Computed values

When a neutral missing O atom (v(O)) (site 3 of 4) in ScCu4Ga3O8 (P2/m) (32-atom cell, μi = μi(pure element)) is calculated with SevenNet-0 (machine-learned potential), the E_f is 5.05 eV.
When a neutral Ga-on-In antisite (next to 4 As) in In2Ga5As6Sb (R3m) (42-atom cell, from the pure elements) is calculated with DFT-HSE06 (remark: doubtful: it includes the strain energy of another functional's geometry), the E_f is -0.33 eV.
We ran PET-MAD-S 1.6 (machine-learned potential) on a neutral Al vacancy (next to 3 Ni and 3 Pt) in Pt2NiCuAl6 (P3m1) (30-atom cell, from the pure elements) and found that its E_f is 2.55 eV.
When neutral As on the Al site (As(Al)) (next to 6 As) in Al2PAs (R-3m) (32-atom cell, μi = μi(pure element)) is calculated with rMS-RPBEl (remark: doubtful: it includes the strain energy of another functional's geometry), the E_f is 0.77 eV.
When neutral S on the Se site (S(Se)) in Sc4SeS3 (Cmmm) (32-atom cell, μi = μi(pure element)) is calculated with r2SCAN+SOC (remark: doubtful: it includes the strain energy of another functional's geometry), the E_f is -0.54 eV.
When neutral Sb on the As site (Sb(As)) (site 1 of 3) in In6P2As3Sb (P1) (24-atom cell, μi = μi(pure element)) is calculated with r2SCAN+SOC (remark: doubtful: it includes the strain energy of another functional's geometry), the E_f is 0.50 eV.
When a neutral O vacancy (site 2 of 5) in Lu2GeSiO7 (Cm) (33-atom cell, from the pure elements) is calculated with PBEsol+D3(BJ) (remark: doubtful: it includes the strain energy of another functional's geometry), the E_f is 6.07 eV.
We ran BLYP on a neutral missing Ca atom (v(Ca)) in Na3Ca2TaO6 (Fddd) (24-atom cell, μi = μi(pure element)) (remark: doubtful: it includes the strain energy of another functional's geometry) and found that its E_f is 8.84 eV.
When a neutral La-on-Y antisite (site 3 of 5) in LaY14Zr (P4/mmm) (32-atom cell, from the pure elements) is calculated with PET-OMat-S (machine-learned potential), the E_f is 0.01 eV.
When a neutral missing S atom (v(S)) (site 2 of 3) in Pb2SSe (Cm) (36-atom cell, μi = μi(pure element)) is calculated with PET-MAD-S 1.6 (machine-learned potential), the E_f is 2.80 eV.
We ran DFT-r2SCAN on a neutral missing Ni atom (Va(Ni)) (site 2 of 4) in V2Ni9Ge (P4/mmm) (48-atom cell, μi = μi(pure element)) and found that its E_f is 1.92 eV.
When a neutral missing Si atom (v(Si)) (site 1 of 6) in SnGe9Si6 (R3m) (48-atom cell, μi = μi(pure element)) is calculated with DFT-HSE06 (remark: doubtful: it includes the strain energy of another functional's geometry), the E_f is 3.25 eV.
We ran DFT-r2SCAN on neutral Se on the Pt site (Se(Pt)) (site 1 of 3) in PtSe (P42/m) (Se-rich case, periodic cell with 32 atoms) and found that its E_f is 0.70 eV.
When neutral Al on the Ga site (Al(Ga)) (next to 4 Sb) in Ga4AlAs2Sb3 (Cm) (30-atom cell, μi = μi(pure element)) is calculated with MACE-MPA-0 (machine-learned potential), the E_f is -0.02 eV.
When a neutral missing Al atom (v(Al)) in δ-LiAlO2 (40-atom cell, μi = μi(pure element)) is calculated with MS-B86bl, the E_f is 11.49 eV.
When a neutral La vacancy (next to 6 Pt and 12 Zn) in La2Pt5Zn5 (Pmmm) (24-atom cell, from the pure elements) is calculated with DFT-PBEsol, the E_f is 4.26 eV.
When a neutral Pd vacancy (next to 8 Pt and 4 Ru) in RuPt4Pd3 (I4/mmm) (32-atom cell, from the pure elements) is calculated with PET-MAD-S 1.6 (machine-learned potential), the E_f is 0.75 eV.
When a neutral missing Si atom (v(Si)) (next to 4 Ge) in Ge4Si3C3 (Cm) (30-atom cell, μi = μi(pure element)) is calculated with MS2 (remark: doubtful: it includes the strain energy of another functional's geometry), the E_f is -0.98 eV.
We ran DFT-PBEsol on a neutral Zr self-interstitial (Zr(i)) in ZrTi2N (Cmmm) (36-atom cell, μi = μi(pure element)) and found that its E_f is 5.56 eV.
When a neutral missing Ti atom (v(Ti)) (site 2 of 3) in MnTi3C2As2 (P3m1) (32-atom cell, μi = μi(pure element)) is calculated with MACE-MPA-0 (machine-learned potential), the E_f is 4.39 eV.
When a neutral As vacancy in CaYNi2As2 (P-3m1) (24-atom cell, from the pure elements) is calculated with DFT-PBEsol, the E_f is 4.12 eV.
When the neutral H interstitial (H(i)) in InTaOBr4 (P1) (28-atom cell, μi = μi(pure element)) is calculated with rVV10 (remark: doubtful: it relaxed to a cell whose proportions differ from the given one's by over 8%), the E_f is 0.88 eV.
When a neutral Si-on-Ge antisite (site 2 of 2) in Si4CGe3 (Pmm2) (32-atom cell, from the pure elements) is calculated with r2SCAN+rVV10, the E_f is -0.01 eV.
We ran DFT-HSE06 on neutral Al on the As site (Al(As)) (site 2 of 3) in Ga5AlAs3Sb3 (Pm) (24-atom cell, μi = μi(pure element)) (remark: doubtful: it includes the strain energy of another functional's geometry) and found that its E_f is 2.40 eV.